Simulation summary

cubic CsK<sub>2</sub>Sb
functional: r2SCAN meta-GGA
r2SCAN electronic dielectric constant: 6.09

elpasolite Cs<sub>2</sub>AgBiCl<sub>6</sub>
functional: r2SCAN meta-GGA
r2SCAN electronic dielectric constant: 3.88